Computed values

monoclinic barium yttrium oxide Ba4Y2O7 (P2_1/c); DFT-r2SCAN; shear elastic modulus: 25 GPa; E: 68 GPa
Ca2NiN2 (I4/mmm); DFT-r2SCAN; shear elastic modulus: 54 GPa; E: 135 GPa
orthorhombic Ti2Ge3Si (C222_1); DFT-r2SCAN; shear elastic modulus: 99 GPa; E: 237 GPa
rhombohedral barium titanium ruthenium oxide Ba4TiRu3O12 (R-3m); DFT-r2SCAN; shear elastic modulus: 58 GPa; E: 152 GPa